Calculated properties

| Formula | Space group | Case | Method | Remark | Surface energy [J/m2] |
|---|---|---|---|---|---|
| FeSi2 | #123 | (1 0 1) facet, 11.9 Å film | r2SCAN | - | 1.67 |
| LaSc2Al3 | P4/mmm | (110) surface, 9.8 Å film | r2SCAN | - | 1.07 |
| RhNiP | P4/nmm | (100) surface, 8.7 Å film | HISS | doubtful: it includes the strain energy of another functional's geometry | 2.03 |
| Ta2RuN3 | P-62m | (10-10) surface, 8.9 Å film | PET-OMAD-S (machine-learned potential) | - | 3.13 |
| MoPd12 | #204 | (0 0 1) facet, 11.0 Å film | r2SCAN | - | 1.82 |
| Ba2AgSbO6 | #87 | (1 0 0) facet, 5.6 Å film | r2SCAN | - | 0.98 |
| VPd5Au2 | #139 | (1 0 0) facet, 5.9 Å film | PET-OMat-S (machine-learned potential) | - | 1.48 |
| SrYO | #12 | (1 1 0) facet, 7.8 Å film | HISS | doubtful: it includes the strain energy of another functional's geometry | 0.61 |
| CsLi2Sb | #59 | (1 0 0) facet, 9.5 Å film | PBEsol | - | 0.45 |
| La2PtPd2 | #71 | (1 0 0) facet, 12.4 Å film | HSE06 | doubtful: it includes the strain energy of another functional's geometry | 1.16 |
| Co2PdNi2 | I4/mmm | (110) surface, 5.4 Å film | EAM (force field) | - | 1.83 |
| HfRhGe | P-62m | (10-10) surface, 17.0 Å film | r2SCAN | - | 2.38 |
| Ti2CrCo | #225 | (1 1 0) facet, 4.2 Å film | vdW-DF-C09 | doubtful: it includes the strain energy of another functional's geometry | 2.77 |
| Nb5Mo | Cmmm | (010) surface, 20.5 Å film | SG4 | - | 2.44 |
| Pt3Cu4 | #139 | (1 0 0) facet, 5.5 Å film | PBEsol | - | 2.04 |
| Fe2CoAl | #216 | (1 1 0) facet, 9.9 Å film | EAM (force field) | - | 1.59 |
| Rh3Cu | #187 | (11-20) facet, 6.7 Å film | PBEsol | - | 2.60 |
| La2Pt2SbP | P3m1 | (11-20) surface, 4.4 Å film | PET-OMat-S (machine-learned potential) | - | 0.80 |
| Ag2HgSiS3Se | Cm | (010) surface, 11.8 Å film | PET-MAD-S 1.6 (machine-learned potential) | - | 0.32 |
| Pd4Au4Ag | #139 | (1 0 0) facet, 12.7 Å film | r2SCAN | - | 1.47 |
| Hf2MoRu | #123 | (1 1 0) facet, 4.6 Å film | PBEsol | - | 2.31 |
| RbKC2 | #62 | (0 1 0) facet, 8.6 Å film | r2SCAN | - | 0.29 |
| BaBi3 | #221 | (3 1 1) facet, 6.1 Å film | HSE06 | doubtful: it includes the strain energy of another functional's geometry | 0.32 |
| AlB2P2As | I-4m2 | (100) surface, 3.4 Å film | PBEsol | - | 0.85 |